Hf3Cu (P4/mmm) was studied in LAK, where its atomic volume equals 20.4 A^3/atom.